crystal  system  theory  remark  result
splitting of an adsorbed H₂ molecule into 2 H adatoms on F-precovered Ir(111), F coverage 13.6 nm⁻²  1.03 nm² cell  rev-vdW-DF2  this method missed its lab check on clean surfaces' barriers  reaction barrier measured from the adsorbed reactant 0.28 eV; reverse activation energy relative to the separately adsorbed products 0.34 eV; apparent activation energy relative to the gas-phase reactant -0.57 eV
m-ZrO₂(1̄11) hydroxylated with 4.5 bridging OH nm⁻²  bis(ethylcyclopentadienyl)ruthenium adsorbed on a full inhibitor layer of (dimethylamino)trimethylsilane (bound by SiMe3(NMe2) + H* → SiC3H9* + C2H7N; 3.0 per nm²), 1.33 nm² cell  transition-state theory on optB88-vdW//r2SCAN+rVV10  not checked against measurements; with estimated vibrations  decadic logarithm of the molecular desorption rate constant in s⁻¹ at 150 °C 10.5; decadic logarithm of the molecular desorption rate constant in s⁻¹ at 250 °C 12.0; decadic logarithm of the molecular desorption rate constant in s⁻¹ at 350 °C 13.0
gaseous Co(iPr-amd)  name: (N,N'-diisopropylacetamidinato)cobalt  ωB97M-V//ωB97X-D3(BJ)  -  lowest-energy spin multiplicity 3
isolated slab with 6 metal-atom layers built from bulk ferroelectric Pca21 HfO₂ in the (100) orientation  polar axis c, with 3 H2O taken up on each face per 25 Å² cell  r2SCAN+rVV10  not checked against measurements; some molecules are loosely bound and turn easily; sensitive to the arrangement of H  percentage change from bulk in the separation of cation layers 1 and 2 (labelled from the surface whose vacuum level is higher) 0.1 %; percentage change from bulk in the separation of cation layers 2 and 3 (labelled from the surface whose vacuum level is higher) 0.0 %; percentage change from bulk in the separation of cation layers 3 and 4 (labelled from the surface whose vacuum level is higher) 0.0 %; percentage change from bulk in the separation of cation layers 4 and 5 (labelled from the surface whose vacuum level is higher) 0.0 %; percentage change from bulk in the separation of cation layers 5 and 6 (labelled from the surface whose vacuum level is higher) 0.1 %